Calculated properties

## Cu2 supported on H-capped Si(110), with a single H atom per top-layer Si atom, most stable cluster geometry obtained, surface reaction not included
DFT-PBEsol results
remark: the same calculation in r2SCAN+rVV10 missed its lab check; rests on an intact structure that is metastable against reacting with the surface
energy gain per atom on clustering of isolated adatoms (positive if clustering is favourable): 0.07 eV
detachment energy of one atom to an isolated adatom: 0.14 eV
E/atom above the bulk metal: 1.87 eV
per-atom atomization energy of the supported cluster, to free atoms and the bare surface: 2.21 eV